Simulation summary

With r2SCAN on HSE06 geometries, we obtain for Li on Mg's site next to Li on Mg's site in MgO in Fm-3m (charge -1, spin 1/2, about C2v symmetry) (remark: HSE06, which gave the structure, may spread the hole too far) a total spin population on the Li atoms of 0.00 electrons, a total spin population on the Mg atoms of -0.02 electrons and a total spin population on the O atoms of 1.02 electrons.